When a neutral tantalum-on-molybdenum antisite defect (TaMo) in a sheet of TaMoS4 (36-atom cell, μ_i = μ_i(pure element)) is calculated with PET-MAD-S 1.6 (machine-learned potential), the formation energy is -0.60 eV.
We ran PW91 on a neutral S vacancy (site 2 of 2) in Cd3S2Se (P31m) (36-atom cell, from the pure elements) (remark: doubtful: it includes the strain energy of another functional's geometry) and found that its formation energy is 2.02 eV.
We ran PET-OMat-S (machine-learned potential) on neutral carbon at an interstitial site (C_i) in CoNi2Si6 (Immm) (36-atom cell, μ_i = μ_i(pure element)) and found that its formation energy is 3.58 eV.
We ran GGA-PBEsol on a neutral As vacancy (site 2 of 4) in GaAlAs2 (Cm) (under -0.8% of biaxial strain in the (100) plane ({0001} on the underlying hexagonal axes), 32-atom cell, from the pure elements) and found that its formation energy is 3.31 eV.
We ran r²SCAN on a neutral cadmium-site vacancy (VCd) in cubic spinel CdIn2O4 (28-atom cell, μ_i = μ_i(pure element)) and found that its formation energy is 6.16 eV.
We ran GGA-PBEsol on a neutral cobalt-site vacancy (VCo) in FeSi-type CoGe (32-atom cell, Ge-rich growth conditions) and found that its formation energy is 0.17 eV.
We ran PET-OMat-S (machine-learned potential) on neutral boron at an interstitial site (B_i) in RhPt (P4/mmm) (32-atom cell, Rh-rich growth conditions) and found that its formation energy is -0.35 eV.
We ran GGA-PBE on a neutral selenium-site vacancy (VSe) in rock-salt PbSe (Fm-3m) (32-atom cell, Pb-rich growth conditions) (remark: doubtful) and found that its formation energy is 1.19 eV.
We ran AM05 on a neutral antimony-site vacancy (VSb) (site 4 of 6) in InAl2Sb3 (P3m1) (36-atom cell, μ_i = μ_i(pure element)) (remark: doubtful: it includes the strain energy of another functional's geometry) and found that its formation energy is 1.89 eV.
We ran LDA on a neutral O interstitial in In3Sb (Pm-3m) (32-atom cell, Sb-rich) and found that its formation energy is -2.45 eV.
We ran GGA-PBE on a neutral hafnium self-interstitial (Hf_i) in BaHfO2S (P4mm) (30-atom cell, μ_i = μ_i(pure element)) (remark: doubtful: it includes the strain energy of another functional's geometry) and found that its formation energy is 3.30 eV.
When a neutral nitrogen-site vacancy (VN) (site 2 of 4) in Sc3Al2GaN6 (R3) (24-atom cell, μ_i = μ_i(pure element)) is calculated with GGA-PBE, the formation energy is 4.10 eV.
When neutral copper at an interstitial site (Cu_i) in cubic perovskite CsCdF3 (Pm-3m) (40-atom cell, μ_i = μ_i(pure element)) is calculated with LDA (remark: doubtful: it includes the strain energy of another functional's geometry), the formation energy is 3.33 eV.
When a neutral germanium-on-molybdenum antisite defect (GeMo) in MoGeSi (I4mm) (27-atom cell, μ_i = μ_i(pure element)) is calculated with GGA-PBEsol (remark: doubtful: it includes the strain energy of another functional's geometry), the formation energy is 4.89 eV.
When a neutral Zr vacancy in ZrO2 (Ccce) (under +2% of biaxial strain in the (110) plane, 24-atom cell, Zr-rich) is calculated with r²SCAN (remark: doubtful: it includes the strain energy of another functional's geometry), the formation energy is 17.02 eV.
When a neutral lithium-site vacancy (VLi) (site 1 of 2) in Li3FeF6 (P-31m) (30-atom cell, μ_i = μ_i(pure element)) is calculated with WC (remark: doubtful: it includes the strain energy of another functional's geometry), the formation energy is 5.05 eV.
When a neutral O vacancy in HfO2 (P-3m1) (27-atom cell, O-rich) is calculated with PBE+D3(BJ), the formation energy is 6.99 eV.
When a neutral zinc-site vacancy (v_Zn) in ZnV2O6 (C2) (36-atom cell, μ_i = μ_i(pure element)) is calculated with AM05 (remark: doubtful: it includes the strain energy of another functional's geometry), the formation energy is 6.17 eV.
We ran optB88-vdW on a neutral rhenium-site vacancy (VRe) (site 2 of 2) in WRe3B8 (Cm) (24-atom cell, μ_i = μ_i(pure element)) (remark: doubtful: it includes the strain energy of another functional's geometry) and found that its formation energy is 5.18 eV.
When a neutral indium-site vacancy (VIn) (next to 2 As and 2 P) in In3Ga3PAs5 (Pmm2) (24-atom cell, μ_i = μ_i(pure element)) is calculated with MACE-MPA-0 (machine-learned potential), the formation energy is 2.47 eV.
We ran PBE+D3 on a neutral phosphorus-site vacancy (VP) in Al3PAs2 (Imm2) (30-atom cell, μ_i = μ_i(pure element)) (remark: doubtful: it includes the strain energy of another functional's geometry) and found that its formation energy is 4.44 eV.
When neutral lithium at an interstitial site (Li_i) in CSi9 (I-4m2) (50-atom cell, C-rich growth conditions) is calculated with r²SCAN (remark: doubtful: it includes the strain energy of another functional's geometry), the formation energy is 0.04 eV.
We ran RPBE on a neutral Ni-on-Co antisite (site 1 of 2) in Co3NiSi8 (Cmmm) (24-atom cell, from the pure elements) (remark: doubtful: it includes the strain energy of another functional's geometry) and found that its formation energy is 0.21 eV.
When a neutral O vacancy in CsAlO2 (Fd-3m) (32-atom cell, from the pure elements) is calculated with GGA-PBEsol (remark: doubtful: it includes the strain energy of another functional's geometry), the formation energy is 6.27 eV.
We ran PET-OMat-S (machine-learned potential) on neutral hydrogen at an interstitial site (H_i) in Zn2STe (P3m1) (36-atom cell, μ_i = μ_i(pure element)) (remark: doubtful) and found that its formation energy is 1.31 eV.
We ran vdW-DF-cx on a neutral calcium self-interstitial (Ca_i) in 6R-CaGe2 (R-3m) (24-atom cell, Ca-rich growth conditions) (remark: doubtful: it includes the strain energy of another functional's geometry) and found that its formation energy is 1.91 eV.
When a neutral phosphorus-on-tantalum antisite defect (PTa) in TaNb3P4 (C2) (32-atom cell, μ_i = μ_i(pure element)) is calculated with PET-OMat-S+D3(BJ) (machine-learned potential), the formation energy is 3.48 eV.
When a neutral gallium-site vacancy (VGa) (site 4 of 4) in In2Ga4N3As3 (P3m1) (36-atom cell, μ_i = μ_i(pure element)) is calculated with MACE-MPA-0 (machine-learned potential), the formation energy is 1.88 eV.
When a neutral oxygen-site vacancy (VO) (site 3 of 4) in monoclinic LaTaO4 (24-atom cell, μ_i = μ_i(pure element)) is calculated with r²SCAN, the formation energy is 6.79 eV.
We ran PBE+D3(BJ) on a neutral tellurium-on-antimony antisite defect (TeSb) (site 2 of 4) in Sb4Se3Te3 (P1) (30-atom cell, μ_i = μ_i(pure element)) and found that its formation energy is 0.99 eV.
We ran PET-OMat-S+D3(BJ) (machine-learned potential) on a neutral Ga interstitial in In3GaTeSe3 (P3m1) (32-atom cell, from the pure elements) and found that its formation energy is 0.77 eV.
When a neutral oxygen-site vacancy (VO) (site 1 of 2) in KBa2Nb3O9 (P-3m1) (30-atom cell, μ_i = μ_i(pure element)) is calculated with GGA-PBEsol, the formation energy is 6.56 eV.